Simulation summary

Calculations on TlAgMnBr6 (space group P312) with HSE yield a maximum magnitude of the atomic-sphere moment μ(Mn) of 4.55 μ_B.